| formula | symmetry | system | theory | remark | result |
|---|---|---|---|---|---|
| 4H-SiC | P63mc, #186 | V_{C}–Si_{C} complex, on the hexagonal site of C and the quasi-cubic site of C, net spin 0 μB at charge 0 and 1 μB at charge -1 | HSE06 hybrid DFT | such values missed their lab check | emission linewidth at 0 K for hole capture by the -1 charge state 0.39 eV |
| rutile SnO2 | - | Cu_{Sn}, net spin 4 μB at charge +1 and 3 μB at charge 0, in a metastable form at charge 0 | HISS | the spin is unsure; such values missed their lab check | emission FWHM at 0 K for electron capture in charge state +1 0.47 eV |